DFT results

1. Al3Ni2 (Cmmm, No. 65): DFT-HSE06 average DOS within approximately ±0.2 eV of the Fermi level 0.308 states/eV per atom
2. Ge2Si3C3 (Pm, No. 6): DFT-PBEsol average DOS within approximately ±0.2 eV of the Fermi level 0.169 states/eV per atom
3. CdRuF6 (R-3, No. 148): DFT-r2SCAN (remark: doubtful: the run may have ended in a false, metastable or unconverged electronic or spin state) average DOS within approximately ±0.2 eV of the Fermi level 0.620 states/eV per atom, spin polarization ratio near the Fermi energy -100 %
4. Ag2Al7 (P-31m): HISS (remark: doubtful) average DOS within approximately ±0.2 eV of the Fermi level 0.245 states/eV per atom